Computed values

HSE06@PBE predicts that CsKHfF₆ (P3m1, trigonal) (ε_biax = +2.4% in the (0001) plane) has a calculated smallest direct gap of 9.340 eV.
PET-OMat-S (machine-learned potential) gives Co₂PtNi₅ (P4/mmm, tetragonal) a formation energy of -0.02 eV/atom.
PET-OMat-S (machine-learned potential) gives NbMo (Cmmm) (+3% biaxial strain in the (100) plane) a volume of 17.5 Å³/atom.
GGA-PBEsol predicts that an isolated sheet of ordered W₀.₅Mo₀.₅S₂ has a formation energy of -0.76 eV/atom.
GGA-PBEsol predicts that CuFeP (P6̄2m, hexagonal) has a density of states within about 0.2 eV of the Fermi level of 0.543 states/eV per atom, a spin polarisation near the Fermi level of 2.65 % and a largest spin moment on one atom of 1.925 μB.
GGA-PBE predicts that tetragonal perovskite barium titanate (ε_biax = -2.4% in the (001) plane) has a lowest optical phonon at the zone centre (negative if imaginary) of 145.0 cm⁻¹, a mean electronic relative permittivity of 5.497, a long-wavelength refractive index (mean over directions) of 2.345 and a birefringence (extraordinary less ordinary index) of -0.237. In the lab, unstrained BaTiO3 (P4mm) shows an electronic permittivity of 5.76 (square of refractive index). In the lab, unstrained BaTiO3 (perovskite, P4mm) shows a refractive index of 2.4. In the lab, unstrained BaTiO3 (tetragonal, P4mm) shows a size of the birefringence of 0.055 (single crystal, at 589 nm, 298 K).
PET-MAD-S 1.6 (machine-learned potential) gives In6N5P (Cm) a shear modulus (Hill average) of 46.59 GPa, a Young's modulus (Hill average) of 123.7 GPa, a Poisson's ratio (Hill average) of 0.327, a Vickers hardness (empirical estimate) of 7.036 GPa, a longitudinal speed of sound in a polycrystal of 5.309 km/s and a transverse speed of sound in a polycrystal of 2.691 km/s.
GGA-PBEsol predicts that Rb₄SnS₄ (P4̄3m, cubic) (at the lattice parameters of Cs₄SnS₄) has a mean distance to the nearest neighbour of 2.842 Å and a mean distance from the Rb site to its 7 nearest neighbours of 3.520 Å.
HSE06@PBE gives NaH (Fm-3m) (+1% biaxial strain in the (001) plane) a calculated band gap of 4.81 eV.
MACE-MPA-0 (machine-learned potential) gives NaCa₂Ta₃O₁₀ (P4/mmm, tetragonal) (remark: without LO-TO splitting) a highest zone-center phonon of 919 cm-1.
GGA-PBEsol gives Li2CdZnP2 (R3m) (+1% biaxial strain in the (0001) plane) (remark: without LO-TO splitting) a highest zone-center phonon of 390 cm-1.
PET-OMat-S (machine-learned potential) predicts that ordered AlAs₀.₅Sb₀.₅ (P4̄m2, tetragonal) has a lowest optical phonon at the zone centre (negative if imaginary) of 58.31 cm⁻¹.
PET-MAD-S 1.6 (machine-learned potential) gives Rb2Zn3GeAs4 (C222) (+2% biaxial strain in the (001) plane) a volume of 25.4 Å³/atom.
GGA-PBE predicts that Ca2Hg2CS (P-6) has a density of states within about 0.4 eV of the Fermi level of 0.304 states/eV per atom.
r²SCAN predicts that TiNbVN3 (Imm2) (+3.38% shear strain between [100] and [001]) has a density of states within about 0.2 eV of the Fermi level of 0.523 states/eV per atom, an energy relative to the unstrained cell of 7.425 meV/atom and a shear stress of 7.425 GPa.
r²SCAN gives SnSi₅C₆ (P3m1, trigonal) (P = 4.5 GPa) an electron effective mass of 0.42 m_e.